Formula & Space group & Theory & Remark & Bulk modulus [GPa] \\
\hline
Ta3Al5 & Fmm2 & MACE-MPA-0 (machine-learned potential) & - & 149 \\
tetragonal MoPd$_{4}$W & P4/mmm, #123 & PBEsol & - & 238 \\
monoclinic BiS$_{2}$Sc & C2/c, #15 & MACE-MPA-0 (machine-learned potential) & - & 57 \\
Ag4Al & Immm & EAM (force field) & - & 97 \\
trigonal Br$_{6}$NaRbTe & P312, #149 & PBEsol+D4 & - & 10 \\
orthorhombic F$_{6}$NO$_{2}$V & Cmmm, #65 & HSE06+D3(BJ) & - & 16 \\
rhombohedral Hf$_{2}$PtW$_{3}$ & R-3m, #166 & PET-OMat-S (machine-learned potential) & - & 219 \\
ScRuCo2C & P4/mmm & HSE06 & doubtful & 175 \\
cubic Al$_{3}$Co$_{4}$Ti & Im-3m, #229 & PET-OMat-S (machine-learned potential) & - & 172 \\
hexagonal AuCuTa & P-6m2, #187 & MACE-MPA-0 (machine-learned potential) & - & 229 \\
CaAuZn2Sn & I4mm & SevenNet-l3i5 (machine-learned potential) & - & 52 \\
trigonal CaF$_{6}$LiY & P3, #143 & PET-MAD-S 1.6 (machine-learned potential) & - & 85 \\